trigonal Sn$_3$Pd$_2$Y$_3$ (space group P31m, no. 157), $\mathrm{Pt_{Pd}}$, 1 in every 6 substituted by HSE06 -> substitution energy -0.5 eV